{"compound": "MgZnSi2As4", "space_group": "I-4, no. 82", "method": "r²SCAN shifted to the HSE06 gap", "refractive index in the long-wavelength limit": 3.09, "high-frequency dielectric constant ε∞": 9.54, "real refractive index (589 nm)": 3.61, "long-wavelength refractive-index anisotropy": 0.022, "birefringence at 589 nm": 0.061, "absorption threshold for vertical transitions at α = 1 μm⁻¹ [eV]": 2.10}
{"compound": "YCuF6", "space_group": "R-3, no. 148", "method": "r²SCAN shifted to the HSE06 gap", "refractive index in the long-wavelength limit": 1.58, "high-frequency dielectric constant ε∞": 2.48, "real refractive index (589 nm)": 1.61, "long-wavelength refractive-index anisotropy": 0.017, "birefringence at 589 nm": 0.020, "Abbe number (νd)": 25}
{"compound": "Mg2(SeO3)F2", "space_group": "Pnma", "method": "r2SCAN", "elastic constant C44 [GPa]": 52.3, "elastic constant C55 [GPa]": 49.4, "elastic constant C66 [GPa]": 56.6}
{"compound": "Ca2CuGa7", "space_group": "P4mm, no. 99", "method": "r2SCAN", "ρλ along the worst axis [×10⁻¹⁶ Ω m²]": 88.3}
{"compound": "MoAt3", "space_group": "P63/mcm, no. 193", "method": "r²SCAN+rVV10", "average Mo Bader charge [e]": 0.97, "average At Bader charge [e]": -0.32}
{"compound": "In4SnBi", "space_group": "Pmmn, no. 59", "method": "r2SCAN", "interband imaginary permittivity ε″ at 3 eV": 8.3, "interband imaginary permittivity ε″ at 5 eV": 1.9}
{"compound": "SrZrSb", "space_group": "P4/nmm, no. 129", "method": "r²SCAN+rVV10", "elastic constant C11 [GPa]": 99.9, "elastic constant C12 [GPa]": 55.8, "elastic constant C13 [GPa]": 27.4, "elastic constant C33 [GPa]": 86.9, "elastic constant C44 [GPa]": 31.1, "elastic constant C66 [GPa]": 52.2}
{"compound": "MnRu2Ir5", "space_group": "I4/mmm, no. 139", "method": "r2SCAN", "interband imaginary permittivity ε″ at 3 eV": 24, "interband imaginary permittivity ε″ at 5 eV": 6.8}
{"compound": "CaPdCuAl", "space_group": "R3m", "method": "r2SCAN", "L*": 83, "CIELAB a*": 5, "CIE b*": 10, "CIELAB chroma C*": 12}
{"compound": "K2Cu(SeO4)2·6H2O", "space_group": "P21/c, no. 14", "method": "r2SCAN", "hull distance [meV per atom]": 0.0, "cohesion energy [eV atom⁻¹]": 3.64, "D_calc [g cm⁻³]": 2.59}
{"compound": "PuAgSn", "space_group": "P63/mmc, no. 194", "method": "r2SCAN", "Ag–Sn nearest-neighbor distance [Å]": 2.87, "smallest plutonium–plutonium separation d_min [Å]": 3.30}
{"compound": "Li3Pa2US6", "space_group": "C2/m, no. 12", "method": "r2SCAN", "computed bandgap [eV]": 0.00}